First-principles data

With HSE06, we obtain for the Sc-Al pair (Sc_Hf–Al_Hf) in hafnium dioxide (HfO2) [Pca21, no. 29] (charge -1, spin 1/2, about C1 symmetry, nucleus: O with 1 Al at 1.99 Å and 2 Hf at 2.05 to 2.17 Å, 2.32 Å from the atom with the most spin) (remark: this charge is never the stable one; the electron may be partly the host's own) an a_iso(¹⁷O) of -43.0 MHz, an anisotropic ¹⁷O hyperfine coupling constant b (A∥ = a + 2b) of -31.8 MHz, an e²qQ/h for ¹⁷O of -2.15 MHz, an EFG asymmetry (Vxx − Vyy)/Vzz of 0.47, a local spin population from Voronoi analysis of 0.188 electrons and a s-projected spin magnetization within the atom's PAW sphere of 0.007 electrons.